Computed values

Crystal; Case; Method; Remark; Long-range migration barrier from the deepest site (charge +1) [eV]
interstitial H in amorphous In-Ga-Zn oxide (In:Ga:Zn = 5:1:3); 168-atom sample no. 1; DD-PBE0; "a learned potential made the glass; the activation energy is too high, to judge by measurements"; 1.20
interstitial H in amorphous SnO2; 156-atom sample no. 2; r²SCAN; "a learned potential made the glass; the activation energy is too high, to judge by measurements on In-Ga-Zn oxides"; 1.57
H_i defect in amorphous Sn-Zn oxide, cation ratio Sn:Zn = 1:1; 155-atom model no. 6; r²SCAN; "a learned potential made the glass; the activation energy is too high, to judge by measurements on In-Ga-Zn oxides"; 1.22
H_i defect in amorphous In-Sn oxide, cation ratio In:Sn = 9:1; 153-atom model no. 4; HISS; "a learned potential made the glass; the activation energy is too high, to judge by measurements on In-Ga-Zn oxides"; 1.17
interstitial H in amorphous Sn-Zn oxide (Sn:Zn = 1:2); 154-atom sample no. 3; DD-PBE0; "a learned potential made the glass; the activation energy is too high, to judge by measurements on In-Ga-Zn oxides"; 1.30
hydrogen interstitial (H_i) in a-In-W-Zn-O with In:W:Zn = 3:1:2; mean over samples; HISS; "a learned potential made the glass; the activation energy is too high, to judge by measurements on In-Ga-Zn oxides"; 1.34
hydrogen interstitial (H_i) in a-In-Si-Zn-O with In:Si:Zn = 3:1:2; 145-atom model no. 5; HSE06 (relaxed in HSE06); "a learned potential made the glass; the activation energy is too high, to judge by measurements on In-Ga-Zn oxides; the highest saddle's energy is only estimated"; 1.29
interstitial H in amorphous In-Si oxide (In:Si = 5:1); 155-atom sample no. 4; HISS; "a learned potential made the glass; the activation energy is too high, to judge by measurements on In-Ga-Zn oxides"; 1.44
interstitial hydrogen in low-density amorphous InGaZnO4 (4.75 g/cm³); 168-atom model no. 7; HISS; "a learned potential made the glass; the activation energy is too high, to judge by measurements"; 1.51
H_i defect in amorphous In-Ti oxide, cation ratio In:Ti = 5:1; mean over samples; HISS; "a learned potential made the glass; the activation energy is too high, to judge by measurements on In-Ga-Zn oxides"; 1.46
hydrogen interstitial (H_i) in a-In-Ga-Sn-O with In:Ga:Sn = 4:1:1; 155-atom model no. 4; HSE06 (relaxed in HSE06); "a learned potential made the glass; the activation energy is too high, to judge by measurements on In-Ga-Zn oxides"; 1.58